formula; space group; case; method; result
Nb₃W₃Zn₄; Amm2; (010) biaxial strain, ε = -3.6%; DFT-PBEsol; density of states within about 0.2 eV of the Fermi level 0.427 states/eV per atom
Nb₄AsP₃; Pmm2; -; DFT (LDA); density of states within about 0.2 eV of the Fermi level 0.157 states/eV per atom
RuCoAl₂; Fm3̄m; -; DFT (r2SCAN); "density of states within about 0.2 eV of the Fermi level 0.419 states/eV per atom; mean Fermi velocity 5.680 10⁵ m/s"
RhNiAl2; P4/mmm; -1.2% biaxial strain in the (001) plane; DFT-PBE; "density of states within about 0.2 eV of the Fermi level 0.394 states/eV per atom; mean Fermi velocity 5.035 10⁵ m/s"
B1 HfN; -; -; DFT-PBEsol; density of states within about 0.2 eV of the Fermi level 0.309 states/eV per atom
MoTaS₂Se₂; P3m1; -; WC; density of states within about 0.2 eV of the Fermi level 0.431 states/eV per atom
NaCl-type NdS; -; uniaxial [001] strain of -1.2%; DFT-PBE; "density of states within about 0.2 eV of the Fermi level 1.782 states/eV per atom; mean Fermi velocity 1.337 10⁵ m/s; spin polarisation near the Fermi level 84.01 %; largest spin moment on one atom 3.346 μB; energy relative to the unstrained cell 1.786 meV/atom; uniaxial stress, positive in tension -2.109 GPa"
TaTiSi₂; Cmmm; -; DFT (LDA); "density of states within about 0.2 eV of the Fermi level 0.514 states/eV per atom; shear modulus (Hill average) 75.76 GPa; Young's modulus (Hill average) 197.9 GPa"
WMoN₂; P6₃/mmc; (0001) biaxial strain, ε = +1.5%; DFT (r2SCAN); "density of states within about 0.2 eV of the Fermi level 0.344 states/eV per atom; energy relative to the unstrained cell 10.19 meV/atom; mean in-plane stress, positive in tension 10.51 GPa"
Fe₃Co; Cmmm; -; DFT (LDA); "density of states within about 0.2 eV of the Fermi level 1.353 states/eV per atom; mean Fermi velocity 2.728 10⁵ m/s; spin polarisation near the Fermi level -7.00 %; largest spin moment on one atom 2.122 μB"
CeNi₂Si₂; I4/mmm; same cell size and shape as CeNi₂As₂; DFT (r2SCAN); density of states within about 0.2 eV of the Fermi level 1.200 states/eV per atom
HfAl; P4/mmm; on the lattice of TiAl; PBEsol+SOC; "density of states within about 0.2 eV of the Fermi level 0.698 states/eV per atom; mean Fermi velocity 5.466 10⁵ m/s"